| Formula | Symmetry | System | Functional | Result | measured |
|---|---|---|---|---|---|
| KICl2 | Pnma | - | hybrid DFT (HSE06) | calculated VBM–CBM gap 3.33 eV | - |
| CaAs$_{2}$O$_{6}$ | P6$_{3}$/mcm | - | hybrid DFT (HSE06) | calculated smallest valence-to-conduction band separation at the same k-point 5.95 eV | - |
| MgHf$_{2}$N$_{3}$ | Cmmm | - | DFT (r2SCAN) | plasma energy (minimum over polarisation directions) 5.15 eV; principal plasma energy ratio ħω_p,mid/ħω_p,max 0.91; planar-surface α$_{s}$ 44 %; visible light transmittance of a film 200 nm thick 7 %; plasmonic quality factor −ε$_{1}$/ε$_{2}$ at 555 nm 0.00; optical reflectivity at a wavelength of 555 nm 26 % | - |
| Rb$_{2}$CuVO$_{4}$ | Pmn2$_{1}$ | - | hybrid DFT (HSE06) | atomic volume 23.7 Å^3/atom | - |
| MnAlSi | P4/nmm | (112) surface | DFT (r2SCAN) | γ$_{surf}$ 1.68 J/m² | - |
| ZnMo$_{3}$Te$_{4}$ | P$\bar{1}$ | - | r²SCANh | calculated VBM–CBM gap 1.30 eV | - |
| SnSb4 | R-3m | - | r²SCAN+rVV10 | a-axis plasma energy ħω_p 9.69 eV; intraband plasma frequency for b-axis polarisation 9.69 eV; ω$_{p}$,c 9.62 eV; maximum plasma frequency over all directions 9.69 eV | - |
| CrZrV2O6 | Ibca | - | DFT (r2SCAN) | fraction of the positive contribution to thermal expansion canceled by modes with negative Grüneisen parameters at room temperature (r2SCAN) 10 %; orientationally averaged coefficient of linear thermal expansion α$_{L}$ at room temperature from fully quasiharmonic r²SCAN calculations 6.3 ppm/°C | - |
| NbOF3 | Cc | - | DFT (r2SCAN) | theoretical density 4.02 g/cc; formation energy ΔE$_{cp}$ relative to the most competing phases 40 meV atom⁻¹; energy of cohesion 5.60 eV atom⁻¹ | - |
| hafnium trisulfide | P2$_{1}$/m | - | r²SCAN+rVV10 | theoretical density 5.58 g/cc; formation energy ΔE$_{cp}$ relative to the most competing phases -39 meV atom⁻¹; energy of cohesion 5.37 eV atom⁻¹ | density 5.7 g/cm³ |
| orthorhombic Ag$_{3}$Sn | - | (010) surface plane | DFT (r2SCAN) | γ$_{surf}$ 0.80 J/m² | - |
| AlGe$_{2}$P | R3m | temperature: 300 | Boltzmann equation in PET-MAD, on a structure that the potential relaxed and DFT didn't | average κ$_{L}$ at room temperature (MLIP, BTE) 43.26 W/(m K); lattice thermal conductivity along the most conductive direction at room temperature from the Boltzmann transport equation with a machine-learned potential 47.65 W/(m K); MLIP-BTE phonon thermal conductivity at room temperature, minimised over all directions 34.49 W/(m K); max/min LTC anisotropy at room temperature (MLIP-BTE) 1.38; isotopically pure mean κ$_{L}$ at room temperature (MLIP, BTE) 47.39 W/(m K); MLIP-BTE average phonon linewidth normalized by frequency at room temperature 0.40 % | - |
| Ba$_{2}$LaLuGa$_{2}$O$_{8}$ | P2$_{1}$ | (100) surface plane | DFT (r2SCAN) | IP 5.83 eV | - |
| MgMnB24C4 | Imm2 | - | hybrid DFT (HSE06) | calculated smallest valence-to-conduction band separation at the same k-point 2.64 eV | - |
| CuPt2O4 | I41/a | - | r²SCAN+U | magnetization M 0.00 μB/atom | - |
| Ge$_{4}$Te$_{5}$ | P$\bar{3}$m1 | spin-paired calculation | r²SCAN+rVV10 | atomic volume 27.2 Å^3/atom | - |